DFT results

HSE06 run on interstitial O near the interface of nitrided SiO2 on Si(110), 1.9 Å into the Si from interface 1, bonded to 2 Si at charge 0 (remark: one site in one model; shallow levels aren't counted) finished: stable charge state throughout the Si band gap = 0.00 e
HSE06 run on B on Si's site near the interface of Si4O5N2 on Si(001), 3.5 Å into the Si from interface 1 (remark: one site in one model; shallow levels aren't counted) finished: stable charge state throughout the Si band gap = -1 e